First-principles data

indium gallium selenide InGaSe3 (#161)
functional: MACE-MPA-0 (machine-learned potential)
remark: without LO-TO splitting
highest zone-center phonon: 206 cm⁻¹